crystal, symmetry, method, result
orthorhombic CaPdSi3, "Cmmm, #65", PBEsol, volume 18.0 Å³/atom
rhombohedral CsBrI6, "R-3m, #166", HSE06, calculated smallest direct gap 1.908 eV; median energy of the optical transitions 3.877 eV